Computed values

[DFT (r2SCAN)] Sc2SnZn16 (R3m): number of electrons in occupied 3d states per Sc atom = 2.4, normalized first moment of the occupied Sc 3d projected density of states about EF = -1.83 eV, number of electrons in occupied 3d states per Zn atom = 10, normalized first moment of the occupied Zn 3d projected density of states about EF = -8.06 eV, number of electrons in occupied 5s states per Sn atom = 1.7, normalized first moment of the occupied Sn 5s projected density of states about EF = -8.05 eV